Computed values

With DFT (r2SCAN), we obtain for Ti2GaSi (P2_1/m) a nearest neighbours (Ga–Si) of 2.45 Å and a nearest neighbours (Ti–Si) of 2.58 Å.
Calculations on Fe3Ir2Pt (P4/mmm) with DFT (r2SCAN) yield a nearest neighbours (Fe–Ir) of 2.58 Å and a nearest neighbours (Fe–Pt) of 2.68 Å.
Calculations on Pd9CuAg2 (P4/mmm) with DFT (r2SCAN) yield a nearest neighbours (Pd–Cu) of 2.70 Å, a nearest neighbours (Pd–Pd) of 2.70 Å and a nearest neighbours (Pd–Ag) of 2.77 Å.
With DFT (r2SCAN), we obtain for Sc4Nb2N3S3 (C2/c) a nearest neighbours (Sc–N) of 2.20 Å, a nearest neighbours (Nb–N) of 2.23 Å and a nearest neighbours (Nb–S) of 2.59 Å.